First-principles data

r²SCAN predicts that B2HfNb (space group Amm2) has an electron-phonon coupling strength λ of 0.332 and a 300 K electron mean free path of 9.236 nm.
PBEsol gives Cu2Nb (space group Immm) (constrained to the NbNi2 lattice) a N(E) within ~0.2 eV of EF of 0.625 states/eV per atom and a Fermi velocity averaged over the Fermi surface of 3.771 10⁵ m/s.